DFT results

## (001)Si/SiO2 structure (model no. 2), Si atom (bonded to 1 O at 1.66 Å and 3 Si at 2.33 to 2.47 Å; 1.4 Å from the defect's centre; 0.3 Å into the amorphous SiO2 from the interface) at an O vacancy (charge 0; 1.4 Å into the amorphous SiO2 from the interface) in a stack
HSE06 ΔSCF results
remark: atoms' shifts narrowly missed their lab check; one small model of the interface; the frozen core made Si's shifts 12% too large in test molecules
Si 2p core-level shift relative to the same atom in the defect-free structure: -0.61 eV